Calculated properties

formula	symmetry	functional	bulk modulus B_0 [GPa]
K10Co4O9	P1	r2SCAN+U	37